| crystal | space group | system | theory | remark | result |
|---|---|---|---|---|---|
| MgCd3Te4 | P-4m2 | on the lattice of MgZn3Te4 | r2SCAN+D4 | - | computed energy band gap 2.04 eV |
| intermetallic La2RuCuZn4 | Amm2, orthorhombic | - | DFT-r2SCAN | - | density of states N(E) averaged over approximately E_F ± 0.2 eV 0.503 states/eV per atom |
| intermetallic HfRh2Cu | P4/mmm, tetragonal | - | DFT (LDA) | without LO-TO splitting | maximum zone-center phonon frequency (no LO-TO splitting) 224 cm-1 |
| AlGeSb | R-3m, rhombohedral | - | PET-OMAD-S (machine-learned potential) | - | G_H 24.69 GPa; Young's modulus E in the Hill approximation 63.61 GPa; elastic constant C11 81.69 GPa; elastic constant C12 32.39 GPa; elastic constant C13 31.61 GPa; elastic constant C33 97.29 GPa |
| ordered Ge0.375Si0.625 | R3m, rhombohedral | -0.8% uniaxial strain along [0001] | HSE12s | - | computed direct band gap 1.492 eV; E(ε) − E(0) 0.783 meV atom⁻¹; uniaxial stress (+ tensile, − compressive) -1.492 GPa |
| intermetallic MnGaSn | I4mm, tetragonal | +1.5% biaxial strain in the (001) plane | mBEEF | - | density of states N(E) averaged over approximately E_F ± 0.4 eV 0.559 states/eV per atom; largest atomic spin magnetic moment 3.897 Bohr magnetons |
| InSnSb (indium tin antimonide) | P3m1, trigonal | -0.75% uniaxial strain along [0001] | DFT-PBEsol | - | density of states N(E) averaged over approximately E_F ± 0.2 eV 0.406 states/eV per atom |
| Ga5Al3Sb7As | Pm, monoclinic | - | DFT-r2SCAN | doubtful | electron effective mass m* 0.06 m_0 |